| compound | symmetry | theory | net spin moment [Bohr magnetons per atom] |
|---|---|---|---|
| ScNi3Zn2 | P6/mmm | PBE | 0.00 |
| CoV2Cl6 | Pnn2 | r2SCAN+U+rVV10 | 0.00 |
| TlSnF3 | Cm | PBEsol | 0.00 |
| BaMgAu | Pnma | PBE | 0.00 |
| Pb3Mo2F12 | P-6 | PBEsol | 0.00 |
| CsVCl6 | C2/c | PBE | 0.00 |
| FeB2O4 | C2 | r2SCAN+U | 0.00 |
| double perovskite Sr2CrMoO6 | Fm-3m | HSE06 | 0.00 |
| Fe4O3(PO4)2 | P-1 | PBE | 0.00 |
| Li3PS4 | Pmn21 | HSE06 | 0.00 |
| Zr2Cd | I4/mmm | r2SCAN | 0.00 |
| Mn6ZnGaC2 | Fm-3m | r2SCAN | 0.00 |
| Na2Li2CaP2 | R-3m | r2SCAN | 0.00 |
| Tl5ScO4 | C2/c | r2SCAN+rVV10 | 0.00 |
| KU2O6 | P4bm | r2SCAN+U | 0.00 |
| Fe2Co2Ga | R-3m | r2SCAN | 1.75 |